Simulation summary

Compound; Case; Method; Remark; log10(rate on H-terminated Si(110) / rate on SiO2) at 150 °C; log10(rate on H-terminated Si(110) / rate on SiO2) at 250 °C; log10(rate on H-terminated Si(110) / rate on SiO2) at 350 °C
H:Si(110) with one H per top Si atom vs a-SiO2 (4.1 OH nm⁻²); initial uptake of methoxo(methyl)bis(methylcyclopentadienyl)hafnium with no inhibitor, gas-phase precursor at a pressure of 10 Pa; transition-state theory on rev-vdW-DF2//r²SCAN+rVV10 (no better than guessing on published processes); "this method missed its lab check on sticking probabilities; first steps on ideal surfaces, not a film's selectivity; one patch of a glass that a learned potential made; the reference surface relaxed to a lower form; the slab has a lower form; this approach missed its lab check on selectivity"; -17.4; -14.5; -12.0